crystal; symmetry; method; result; experimental value
ilmenite NaSbO3; -; hybrid DFT (HSE06); "computed smallest direct band-gap energy Eg,dir 4.93 eV; volumetric mass density 4.90 g/cm3; signed distance to the hull of all other phases (positive above) -102 meV/atom"; band gap 3.6 eV (ilmenite), density 4.8 g/cm³ (powder, commercial grade, about 95% pure)
PbAuI3; C2/m, #12; DFT (r2SCAN); mean atomic volume 41 Å³/atom; -
α-As2Se3; -; diffusion Monte Carlo on cohesion (with LDA's fixed nodes); diffusion Monte Carlo cohesive energy 2.76 eV atom⁻¹; As2Se3 (phase not stated): cohesive energy 2.93 eV per atom (heats of formation)
BeGa2Te4; I-4, #82; DFT (r2SCAN); "volumetric mass density 5.41 g/cm3; signed distance to the hull of all other phases (positive above) -5 meV/atom; cohesive energy (E_coh) 3.08 eV atom⁻¹"; -
Sr4Co4O9; P2/m, #10; r²SCAN+U; formation energy per atom -2.0 eV atom⁻¹; -
Sc2W3O12; P622; DFT (r2SCAN); formation energy per atom -2.7 eV atom⁻¹; Sc2W3O12 (Pbcn): formation enthalpy -4657 kJ/mol
FeCo3H; Pm-3m, #221; DFT (PBE); mean atomic volume 9 Å³/atom; -
ZnAl2C2; R-3m, #166; DFT (r2SCAN); formation energy per atom 0.0 eV atom⁻¹; -